DFT results

Formula	Symmetry	System	Method	Remark	Lowest zone-centre optic mode frequency (negative when imaginary) [cm^-1]
C6H12N2S4	P-1	at 2 GPa	MACE-MPA-0+D3(BJ) (machine-learned potential)	doubtful: it relaxed to a cell whose proportions differ from the given one's by over 8%	45.09